Simulation summary

Q: What does revPBE give for the (010) surface of Na2LiN3O6 (space group Imm2) (10.3 Å film)?
A: The IP is 4.9 eV.

In experiments on GeO2 (amorphous, vitreous), the shear modulus is 18.1 GPa (298 K) and the Young's modulus is 45 GPa (77 K).
Task: estimate the MACE-MPA-0 (machine-learned potential) result for α-cristobalite GeO2 (space group P41212).
Answer: arithmetic mean of the Voigt and Reuss shear moduli 24.53 GPa, polycrystalline Young's modulus (Hill) 50.42 GPa, second-order elastic constant C$_{11}$ 48.53 GPa, second-order elastic constant C$_{12}$ 1.88 GPa, second-order elastic constant C$_{13}$ 6.26 GPa and second-order elastic constant C$_{33}$ 35.06 GPa

Q: What does LDA give for the (10-10) surface of Pb3SeTe2 (space group P-3m1) (15.8 Å film)?
A: The IP is 4.8 eV.

Task: estimate the LDA result for a N dopant on an O site (3-fold site) in ScHO$_{2}$ (space group Cmc2$_{1}$) (6.25% N doping) (remark: doubtful: the cells may differ in a second way, such as a distortion that only some of them made, so their differences needn't come from the stated change).
Answer: largest atomic spin magnetic moment 0.558 Bohr magnetons